Calculations on C substituting for Si at the vacancy-type Frank partial dislocation in cubic Si (space group Fd-3m, No. 227) (Burgers vector 1/3⟨111⟩, line along ⟨110⟩, fault plane (111), core structure: 5/7 ring, with every atom fourfold, one defect per 15.4 Å of line) with HSE06 on r²SCAN geometries (remark: the same calculation in r2SCAN missed its lab check) yield a segregation energy to the dislocation with EF at VBM + 0.17 eV, sign chosen so that positive means attraction of 1.74 eV and a segregation energy to the dislocation with EF at VBM + 0.92 eV, sign chosen so that positive means attraction of 1.74 eV.

With PBEsol ΔSCF on r²SCAN+rVV10 geometries, we obtain for a surface O atom (bonded to H and Zr, and to Ga of the adsorbate; accepting an H bond from O; 0.4 Å above the adsorbate-free surface's top heavy atom) beside intact adsorbed GaMe3 on hydroxylated monoclinic ZrO2(-111) surface (4.5 bridging OH/nm²) (adsorption density 0.75 nm⁻²) (remark: its lab check passed, but had no case like this; a bond of the surface opens) an O 1s binding energy (referenced to the vacuum level of the adsorbate-free surface, calibrated to one measured line) of 536.16 eV and a XPS chemical shift of O 1s from the substrate component of 1.33 eV.

With harmonic transition-state theory on RPBE//rev-vdW-DF2, we obtain for the SiH2Cl2* → SiH2Cl* + Cl* step on CsCl-type RuSi(110) with Ru/Si termination and 16.5 Ru atoms nm⁻² of precoverage (cell cross-section 0.97 nm^2) (remark: the surface itself rearranges; the program warned about an electronic state; an adsorbed state may be short-lived; a lower path, on which other bonds change too, may exist; the path may rise further; only an estimate, as no saddle converged) a log10 of the reverse reaction rate per site in s⁻¹ at unit coverages and 300 °C of -5.5.

With RPBE//r²SCAN+rVV10, we obtain for the ligand transfer Cl* + BBr3 → Br* + BClBr2, which hands Br to a top Cu atom (originally bonded to 3 Cl) on CuCl(110) (1.60 nm² cell) (remark: not checked against measurements; the ligand ends on another atom; the whole slab distorted, so it may not be the real surface) an energy of reaction between the separated reactants and the separated products of -0.07 eV.

With HISS, we obtain for a •N≡Al2Ga dangling bond with an added F, near the interface of SiO2 on polar-face Al0.25Ga0.75N (1.0 Å from the SiO2/N-face Al0.25Ga0.75N(000-1) interface (interface 2), on the Al0.25Ga0.75N side) (remark: one site in one model; the site was built around H, so may be tight; a lower structure may be missing; the passivant doesn't stay bonded at the defect; the defect moves or rebonds away from this site; not checked against measurements) a passivation reaction energy relative to F2 molecules, with the Fermi level at Al0.25Ga0.75N midgap (negative if exothermic) of -1.27 eV and a passivation energy ΔE_pass with HF as precursor and 1/2 H2 as by-product (negative = exothermic), EF at midgap of Al0.25Ga0.75N of 1.77 eV.

Calculations on Mo(PhEt)2 adsorbed on Mo(321) precovered with 9.0 NH per nm² (1.67 nm² cell, PhEt: ethylbenzene) with rev-vdW-DF2 (remark: this method missed its lab check on clean surfaces; the search may have missed a lower arrangement of the layer) yield an E_ads (negative if bound) of -0.70 eV.

With G0W0@ωB97X-D3(BJ)//ωB97X-D3(BJ), we obtain for gaseous WO2(OEt)2 (name: diethoxodioxotungsten) (remark: not checked against measurements) an electron binding energy of occupied level 1, numbered downward from the highest with degenerate levels taken together of 10.7 eV, an electron binding energy of occupied level 2, numbered downward from the highest with degenerate levels taken together of 11.0 eV, an electron binding energy of occupied level 3, numbered downward from the highest with degenerate levels taken together of 11.3 eV, an electron binding energy of occupied level 4, numbered downward from the highest with degenerate levels taken together of 11.7 eV, an electron binding energy of occupied level 5, numbered downward from the highest with degenerate levels taken together of 12.0 eV and an electron binding energy of occupied level 6, numbered downward from the highest with degenerate levels taken together of 12.9 eV.

With r²SCAN+rVV10//rev-vdW-DF2, we obtain for SiBrI* dissociation to SiI* + Br* over Si-terminated HfSi(210) (lattice constants b < c < a) (remark: the same calculation in rev-vdW-DF2 missed its lab check) a barrier height from the adsorbed reactant to the transition state of 0.15 eV.